Calculations on Mg2ScCu3 in P4/mmm (on the lattice of Mg2ScPd3) with DFT (PBEsol) (remark: without LO-TO splitting) yield a highest optical phonon frequency at Γ of 267 cm-1.

Calculations on Hg4CdMg2S7 in R3m (+1% biaxial strain in the (0001) plane) with DFT (PBEsol) (remark: without LO-TO splitting) yield a highest optical phonon frequency at Γ of 365 cm-1.

Calculations on TiScP2 in R-3m (at 10 GPa) with DFT (PBEsol) (remark: without LO-TO splitting) yield a highest optical phonon frequency at Γ of 426 cm-1.

With PET-OMAD-S (machine-learned potential), we obtain for Sn7Ge9 in P3m1 (remark: without LO-TO splitting) a highest optical phonon frequency at Γ of 244 cm-1.